Calculated properties

[derived from VASP (r2SCAN) and from the RPA on formation and cohesion (on r2SCAN's orbitals)] Ti₂GaC MAX phase [#194]: excess of the RPA's formation energy over the functional's = 0.054 eV per atom
[derived from our DFT code (r2SCAN) and from the RPA on formation and cohesion (on r2SCAN's orbitals)] rhombohedral YMoN₃ [#161]: excess of the RPA's formation energy over the functional's = 0.183 eV per atom